DFT results

r2SCAN predicts that ordered PdIn0.5Al0.5 (space group No. 123) has a B_0 of 146 GPa.
r2SCAN predicts that SrMgF4 (space group No. 36) has a net spin moment of 0.0 μ_B/atom.
r2SCAN predicts that half-Heusler MgAuSn(110) surface has a WF of 4.4 eV.
r2SCAN predicts that Mn4RuAl5(103) surface (space group No. 47) has a WF of 4.3 eV.
HSE06 predicts that LuWO4 (space group No. 13) (temperature: 300) (remark: without scattering by spins, k-mesh untested) has a lattice thermal conductivity (LTC) along the highest-LTC direction, HSE06-BTE, 300 K of 6.95 W/m·K, a Tr(κ_L)/3 of the isotope-pure crystal at 300 K from the phonon Boltzmann equation with HSE06 of 5.72 W/m·K, a κ_lat (a axis, 300 K, HSE06 BTE) of 6.52 W/m·K, a κ_ph,b (300 K, HSE06 BTE) of 3.69 W/m·K and a BTE-predicted c-direction phonon thermal conductivity κ_ph at 300 K in HSE06 of 6.89 W/m·K.
r2SCAN predicts that Hf3Ni3Sb4 (space group I-43d) has a mean linear thermal expansion coefficient at 300 K within the full quasi-harmonic approximation (r2SCAN) of 11.2 ppm/K and an absolute ratio of negative- to positive-Grüneisen mode contributions to thermal expansion at 300 K, calculated with r²SCAN of 0.00 %.
HSE06 gives CaGe2O5 (space group P-1) a net spin moment of 0.0 μ_B/atom.
r2SCAN+rVV10 gives ZnGeTeO6 (space group No. 149) a ΔE_f of -1.5 eV atom⁻¹.
r2SCAN gives PrGeO(10-10) surface (space group No. 166) a surface energy σ of 1.1 J m-2.
r2SCAN gives Ba2VN3 (space group No. 64) a ΔE_f of -1.3 eV atom⁻¹.
r2SCAN0 gives Y2Ge2O7 (space group No. 96) a calculated E_gap of 7.2 eV.
r2SCAN+U gives CaLaCrTiO6 (space group No. 4) a B_0 of 189 GPa.